chalcopyrite TlCuSe2(110), 6.2 Å thick film by DFT (r2SCAN) => valence band maximum below the vacuum level 5.08 eV